First-principles data

| Compound | Space group | Case | Method | Remark | Result |
|---|---|---|---|---|---|
| K2NiF4-type Ba$_2$ZrS$_4$ | - | electron trapped by its own lattice distortion | r2SCAN+rVV10 | The perfect crystal gains by a distortion that a defect or a carrier set off in another calculation, so it is probably unstable at 0 K, and these numbers are for the undistorted form; no self-trapped carrier was found | E$_{trap}$ 0.00 eV |
| La$_4$Bi$_2$O$_9$ | P1 | self-localized hole | DFT-r2SCAN | - | E$_{trap}$ 0.76 eV; E$_t$ − E$_v$ 1.76 eV; lattice deformation energy 1.00 eV |
| CaAl2Si2-type BaCd$_2$As$_2$ | - | self-localized hole | r2SCAN+rVV10 | no self-trapped carrier was found | E$_{trap}$ 0.00 eV |
| CaGa$_2$P$_2$ | P6$_3$/mmc | self-localized hole | DFT-r2SCAN | no self-trapped carrier was found | E$_{trap}$ 0.00 eV |
| BaTa$_2$O$_6$ | P$\bar{3}$1m | self-localized hole | DFT-r2SCAN | - | E$_{trap}$ 0.75 eV; E$_t$ − E$_v$ 2.46 eV; lattice deformation energy 1.71 eV |
| Cu2HfTe2Se | C2/m | self-trapped hole | DFT-r2SCAN | no self-trapped carrier was found | E$_{trap}$ 0.00 eV |
| C$_6$H$_{12}$O$_2$ | P$\bar{1}$ | self-localized hole | r2SCAN+rVV10 | - | E$_{trap}$ 0.48 eV; E$_t$ − E$_v$ 1.11 eV; lattice deformation energy 0.63 eV; hopping barrier 0.22 eV |
| Rb2Na3ReO6 | C2/m | self-trapped hole | DFT-r2SCAN | - | E$_{trap}$ 1.04 eV; E$_t$ − E$_v$ 2.50 eV; lattice deformation energy 1.46 eV; hopping barrier 0.43 eV |
| RuAl2 | Fddd | self-trapped electron | DFT-r2SCAN | no self-trapped carrier was found | E$_{trap}$ 0.00 eV |
| Ba4Ga2O7 | P21/c | self-trapped electron | DFT-r2SCAN | - | E$_{trap}$ 0.53 eV; level position below the CBM 2.49 eV; lattice deformation energy 1.96 eV; hopping barrier 0.53 eV |
| La2MgZnTe5 | Cmc21 | self-trapped hole | r2SCAN+rVV10 | no self-trapped carrier was found | E$_{trap}$ 0.00 eV |
| C28H20Br2HgN8O2 | P-1 | self-trapped hole | r2SCAN+rVV10 | no self-trapped carrier was found | E$_{trap}$ 0.00 eV |
| ZrS$_2$ | P6$_3$mc | electron trapped by its own lattice distortion | r2SCAN+rVV10 | no self-trapped carrier was found | E$_{trap}$ 0.00 eV |
| LiTlHPO3 | C2 | self-trapped electron | r2SCAN+rVV10 | - | E$_{trap}$ 0.86 eV; level position below the CBM 1.85 eV; lattice deformation energy 0.99 eV |
| β-GaN | - | self-localized hole | DFT-r2SCAN | no self-trapped carrier was found | E$_{trap}$ 0.00 eV |
| ordered Cd$_{0.125}$Zn$_{0.875}$Se | F$\bar{4}$3m | electron trapped by its own lattice distortion | DFT-r2SCAN | no self-trapped carrier was found | E$_{trap}$ 0.00 eV |
| Ba2ZnBi2 | Ibam | self-trapped electron | r2SCAN+rVV10 | no self-trapped carrier was found | E$_{trap}$ 0.00 eV |
| K$_4$Er$_3$ScO$_8$ | R$\bar{3}$m | self-localized hole | DFT-r2SCAN | - | E$_{trap}$ 0.57 eV; E$_t$ − E$_v$ 1.70 eV; lattice deformation energy 1.13 eV |
| wittichenite (BiCu$_3$S$_3$) | - | electron trapped by its own lattice distortion | DFT-r2SCAN | no self-trapped carrier was found | E$_{trap}$ 0.00 eV |
| Sr3AlAs3 | Cmce | self-trapped electron | r2SCAN+rVV10 | no self-trapped carrier was found | E$_{trap}$ 0.00 eV |
| hexagonal-diamond Ge | P6$_3$/mmc | self-localized hole | DFT-r2SCAN | no self-trapped carrier was found | E$_{trap}$ 0.00 eV |
| ZnTe | F$\bar{4}$3m | self-localized hole | r2SCAN+rVV10 | no self-trapped carrier was found | E$_{trap}$ 0.00 eV |
| ordered In$_{0.875}$Ga$_{0.125}$P | F$\bar{4}$3m | electron trapped by its own lattice distortion | r2SCAN+rVV10 | no self-trapped carrier was found | E$_{trap}$ 0.00 eV |
| ordered Ga$_{0.25}$Al$_{1.75}$O$_3$ | R$\bar{3}$ | self-localized hole | DFT-r2SCAN | - | E$_{trap}$ 0.85 eV; E$_t$ − E$_v$ 2.40 eV; lattice deformation energy 1.55 eV |
| YSc2In3Se6 | C2/m | self-trapped hole | r2SCAN+rVV10 | no self-trapped carrier was found | E$_{trap}$ 0.00 eV |
| BaBiSbO$_6$ | P$\bar{3}$1c | electron trapped by its own lattice distortion | DFT-r2SCAN | - | E$_{trap}$ 0.37 eV; level position below the CBM 1.44 eV; lattice deformation energy 1.07 eV |
| chalcopyrite AgInTe$_2$ | - | self-localized hole | r2SCAN+rVV10 | no self-trapped carrier was found | E$_{trap}$ 0.00 eV |
| SrIn2S4 | Fddd | self-trapped hole | r2SCAN+rVV10 | - | E$_{trap}$ 0.02 eV; E$_t$ − E$_v$ 0.75 eV; lattice deformation energy 0.73 eV |
| CdGaON | Pca21 | self-trapped hole | DFT-r2SCAN | no self-trapped carrier was found | E$_{trap}$ 0.00 eV |
| Ba2TmNbO6 | Fm-3m | self-trapped electron | DFT-r2SCAN | - | E$_{trap}$ 0.18 eV; level position below the CBM 0.97 eV; lattice deformation energy 0.79 eV |
| BiInS$_3$ | Pnma | self-localized hole | r2SCAN+rVV10 | - | E$_{trap}$ 0.04 eV; E$_t$ − E$_v$ 0.47 eV; lattice deformation energy 0.43 eV; hopping barrier 0.04 eV |
| ordered Hf$_{0.5}$Ti$_{0.5}$O$_2$ | P2/c | electron trapped by its own lattice distortion | DFT-r2SCAN | - | E$_{trap}$ 0.55 eV; level position below the CBM 1.35 eV; lattice deformation energy 0.80 eV; hopping barrier 0.19 eV |